{"compound": "SnSi₄Se₂S₄", "space_group": "I4̄m2", "method": "r²SCAN", "total magnetic moment per atom [μB/atom]": 0.00}
{"compound": "Ac2Cu2O5", "space_group": "Pmmm", "method": "HSE06", "total magnetic moment per atom [μB/atom]": 0.00}
{"compound": "ZrCl", "space_group": "R-3m", "method": "LDA", "total magnetic moment per atom [μB/atom]": 0.00}
{"compound": "NaCaSbO₄", "space_group": "P2/c", "method": "r²SCAN", "total magnetic moment per atom [μB/atom]": 0.00}
{"compound": "Mn₂CrF₆", "space_group": "P1̄", "method": "r2SCAN+rVV10", "total magnetic moment per atom [μB/atom]": 0.00}
{"compound": "I2O5", "space_group": "P21/c", "method": "r²SCAN", "total magnetic moment per atom [μB/atom]": 0.00}
{"compound": "RbNaSb₂O₆", "space_group": "P3̄1m", "method": "r2SCAN+rVV10", "total magnetic moment per atom [μB/atom]": 0.00}
{"compound": "Y₇Rh₃", "space_group": "P6₃mc", "method": "PBE", "total magnetic moment per atom [μB/atom]": 0.00}
{"compound": "CeTiGe", "space_group": "I4/mmm", "method": "r²SCAN", "total magnetic moment per atom [μB/atom]": 1.01}
{"compound": "beta-ZrNBr", "method": "vdW-DF3-opt2", "total magnetic moment per atom [μB/atom]": 0.00}
{"compound": "FeTiSiO₅", "space_group": "C2/c", "method": "r2SCAN+U", "total magnetic moment per atom [μB/atom]": 0.00}
{"compound": "NiAlO₂", "space_group": "R3̄m", "method": "r²SCAN", "total magnetic moment per atom [μB/atom]": 0.00}